At the HSE level, O vacancy with added Cl near the amorphous La2O3/amorphous SiO2 interface (within non-crystalline La2O3, 1.8 Å from interface no. 1) (remark: one site in one model; the glass itself may hold the carrier; includes a wider rearrangement of the stack; this method missed its lab check) shows a defect level (+1/0) above EV of a-La2O3 of 4.50 eV and a defect level (0/-1) above EV of a-La2O3 of 4.51 eV. According to HSE, near-interfacial V_O in an amorphous La2O3/HfO2 bilayer, both layers amorphous (at a depth of 2.3 Å in amorphous La2O3 from interface 1, 4-fold coordinated by La) (remark: one site in one model; the glass itself may hold the carrier; this method missed its lab check) has a defect level (0/-1) above EV of a-La2O3 of 4.07 eV, a (0/-1) charge transition level below the CBM of amorphous La2O3 of 0.65 eV, a defect level (0/-1) above EV of a-HfO2 of 4.77 eV and a (0/-1) charge transition level below the CBM of amorphous HfO2 of 0.79 eV.